Simulation summary

Formula & Symmetry & Case & Method & Remark & Cl–O nearest-neighbour bond length for charge +3 [angstrom] & Cl–O nearest-neighbour bond length for charge +2 [angstrom] \\
\hline
Dy$_2$O$_3$ & Ia$\bar{3}$, No. 206 & chlorine in an interstitial position & HSE06 & this charge state isn't settled & 1.59 & 1.67 \\